DFT results

Q: What does evGW0 from r2SCAN give for Ge3N4 (space group P-43m, no. 215)?
A: The minimum direct band gap (evGW0) is 3.61 eV.

Q: What does r2SCAN+rVV10 give for CsRbGa2O4 (space group Pbca, no. 61)?
A: The enthalpy of formation is -2.04 eV atom⁻¹.

Q: What does Meep, on r2SCAN with the gap of HSE06 give for Li2In2AlGe2As (space group Imm2)?
A: The wire-grid polarization extinction ratio (PER) at 365 nm is 66.3 dB and the TM transmittance of the wire grid at 365 nm is 57 %.

Q: What does HSE06 give for LiNbO3-type ZnTiO3?
A: The computed bandgap is 4.65 eV.
When ZnTiO3 (R-3) is measured, the band gap is 3.1 eV.